We ran HSE06 on the (100) surface plane of CaBe₂N₂ in I4/mcm (5.5-Å-thick slab) and found that its nearest-neighbor distance averaged over all atoms is 1.692 Å, its distance between the top and bottom atomic planes of the slab is 4.205 Å and its minimum atomic pair distance r_min is 1.499 Å.

We ran r²SCAN on the (110) surface of Ba3O2 in I41md (10.9 Å film) and found that its nearest-neighbor distance averaged over all atoms is 2.433 Å, its distance between the top and bottom atomic planes of the slab is 10.46 Å and its minimum atomic pair distance r_min is 2.294 Å.

We ran HSE06 on the (001) surface plane of Sr₃In₂P₄ in Pnnm (8.6-Å-thick slab) and found that its nearest-neighbor distance averaged over all atoms is 2.692 Å, its distance between the top and bottom atomic planes of the slab is 6.815 Å and its minimum atomic pair distance r_min is 2.500 Å.

When a (100) thin film of YPd₂Si₂ (thickness of about 8 Å, with substitution of the outermost Pd by Au) is calculated with PBEsol, the nearest-neighbor distance averaged over all atoms is 2.506 Å, the height difference Δz between the highest and lowest atoms is 6.481 Å and the dNN between a substituted site and the rest of the film is 2.421 Å.

We ran r²SCAN on the (010) surface plane of ScTiGe₄ in Amm2 (5.6-Å-thick slab) and found that its nearest-neighbor distance averaged over all atoms is 2.629 Å, its distance between the top and bottom atomic planes of the slab is 4.046 Å and its minimum atomic pair distance r_min is 2.501 Å.

We ran r²SCAN on the (112̄0) surface plane of SrCuSb in P6₃/mmc (6.7-Å-thick slab) and found that its nearest-neighbor distance averaged over all atoms is 2.753 Å, its distance between the top and bottom atomic planes of the slab is 4.790 Å and its minimum atomic pair distance r_min is 2.490 Å.

When the (010) surface plane of monoclinic Ba₂BiSbO₆ (9.0-Å-thick slab) is calculated with HSE06, the nearest-neighbor distance averaged over all atoms is 2.137 Å, the distance between the top and bottom atomic planes of the slab is 8.361 Å and the minimum atomic pair distance r_min is 1.913 Å.

We ran r²SCAN on the (100) surface plane of Pd₂Cu₂InSn in I4mm (5.6-Å-thick slab) and found that its nearest-neighbor distance averaged over all atoms is 2.616 Å, its distance between the top and bottom atomic planes of the slab is 3.960 Å and its minimum atomic pair distance r_min is 2.539 Å.

When the (001) surface plane of Sc₆Rh₅Ge in Immm (13.7-Å-thick slab) is calculated with r²SCAN, the nearest-neighbor distance averaged over all atoms is 2.724 Å, the distance between the top and bottom atomic planes of the slab is 11.71 Å and the minimum atomic pair distance r_min is 2.614 Å.

When the (001) surface plane of Ca₅Pt₂ in C2/c (7.5-Å-thick slab) is calculated with r²SCAN, the nearest-neighbor distance averaged over all atoms is 2.834 Å, the distance between the top and bottom atomic planes of the slab is 6.326 Å and the minimum atomic pair distance r_min is 2.735 Å.

We ran r²SCAN on the (001) surface plane of IrIn₂O₆ in Pnnm (17.4-Å-thick slab) and found that its nearest-neighbor distance averaged over all atoms is 1.961 Å, its distance between the top and bottom atomic planes of the slab is 15.89 Å and its minimum atomic pair distance r_min is 1.870 Å.

We ran PBEsol on the (110) surface plane of SrCaAuAg in F4̄3m (10.5-Å-thick slab) and found that its nearest-neighbor distance averaged over all atoms is 3.000 Å, its distance between the top and bottom atomic planes of the slab is 8.710 Å and its minimum atomic pair distance r_min is 2.957 Å.